Q: What does HSE06 on r2SCAN+rVV10 geometries give for a rocksalt (RS) Al₀.₆₇Sc₀.₃₃N supercell with 12.5 substitutional Zn atoms per 100 cation sites and 4.17 compensating vacancies per 100 N sites (stress-free, one quasi-random Al26Sc16Zn6N46 cell) (remark: the same calculation in r2SCAN+rVV10 missed its lab check)?
A: The relative energy (wurtzite phase = 0) is 91.2 meV per formula unit.

Task: estimate the LDA result for planar-constrained hexagonal h-AlN with 12.5% of the cations replaced by Mg and 12.5% by Sn (stress-free, one quasi-random Al36Mg6Sn6N48 cell) (remark: not checked against measurements).
Answer: relative energy (wurtzite phase = 0) 185.7 meV per formula unit

Task: estimate the r2SCAN+rVV10 result for rock salt GaN with Lu on 25% of the cation sites (stress-free, one quasi-random Ga36Lu12N48 cell) (remark: this method missed its lab check).
Answer: relative energy (wurtzite phase = 0) 522.9 meV per formula unit

Task: estimate the PBEsol result for Al₀.₆₇Sc₀.₃₃N in the sodium chloride structure with Ca occupying 4.17% of the cation positions and O occupying 4.17% of the anion positions (stress-free, one quasi-random Al30Sc16Ca2N46O2 cell) (remark: the same calculation in r2SCAN+rVV10 missed its lab check).
Answer: relative energy (wurtzite phase = 0) 59.4 meV per formula unit

Q: What does r2SCAN+rVV10 give for Zr-substituted GaN in the zinc blende structure, 12.5% of cation sites, charge-balanced by empty cation sites (4.17% of cation sites) (stress-free, one quasi-random Ga40Zr6N48 cell) (remark: not checked against measurements)?
A: The relative energy (wurtzite phase = 0) is 42.9 meV per formula unit.

Q: What does HSE06 on r2SCAN+rVV10 geometries give for zinc blende GaN with O on 12.5% of the anion sites and compensating vacancies on 4.17% of the cation sites (stress-free, Ga46N42O6 cell) (remark: not checked against measurements)?
A: The relative energy (wurtzite phase = 0) is 28.4 meV per formula unit.

Task: estimate the PBEsol result for ZB AlN containing 8.33% boron (cation basis) (stress-free, one quasi-random Al44B4N48 cell) (remark: not checked against measurements).
Answer: relative energy (wurtzite phase = 0) 53.2 meV per formula unit

Q: What does LDA give for layered hexagonal (held flat) AlN with Hf on 18.8% of the cation sites and compensating vacancies on 6.25% of the cation sites (stress-free, one quasi-random Al36Hf9N48 cell) (remark: not checked against measurements)?
A: The relative energy (wurtzite phase = 0) is 54.9 meV per formula unit.

Q: What does r2SCAN give for rock salt Al0.83Sc0.17N with Y on 2.08% of the cation sites (stress-free, one quasi-random Al39Sc8YN48 cell) (remark: the same calculation in r2SCAN+rVV10 missed its lab check)?
A: The relative energy (wurtzite phase = 0) is 266.8 meV per formula unit.

Task: estimate the r2SCAN+rVV10 result for layered hexagonal (held flat) AlN with Y on 8.33% of the cation sites, with the dopants filling whole columns along c (stress-free, Al44Y4N48 cell) (remark: not checked against measurements).
Answer: relative energy (wurtzite phase = 0) 287.1 meV per formula unit

Task: estimate the LDA result for ZB Al₀.₆₇Sc₀.₃₃N containing 2.08% lutetium (cation basis) (stress-free, one quasi-random Al31Sc16LuN48 cell) (remark: not checked against measurements).
Answer: relative energy (wurtzite phase = 0) 111.4 meV per formula unit

Q: What does r2SCAN+rVV10 give for layered hexagonal (held flat) Al0.75Sc0.25N with Zn on 12.5% of the cation sites and compensating vacancies on 4.17% of the N sites (stress-free, one quasi-random Al30Sc12Zn6N46 cell) (remark: not checked against measurements)?
A: The relative energy (wurtzite phase = 0) is 76.5 meV per formula unit.